Compound; Case; Functional; Remark; log10 of the upper-bound first-order rate constant (s⁻¹) at 300 °C under 100 Pa of N2
gas-phase reaction cyclo[CH(CH2CH3)CH2CH2CH2CH2CH2] → cyclo[CH(CH2)CH2CH2CH2CH2CH2] + CH3; -; a collision-limit estimate on r2SCAN-D4//PBE0-D3(BJ) with Lindemann falloff; not checked against measurements; -11.4
gas-phase reaction Ir(MeCp)(chd) → IrH(chd) + cyclo[C(CH2)CHCHCHCH]; chd: 1,3-cyclohexadiene; transition-state theory on ωB97M(2)//PBE0-D3(BJ) with Lindemann falloff; "the same calculation in ωB97M-V missed its lab check on main-group rates; the saddle lies below the separated products; a bond opens before this saddle, over an unknown barrier"; -16.9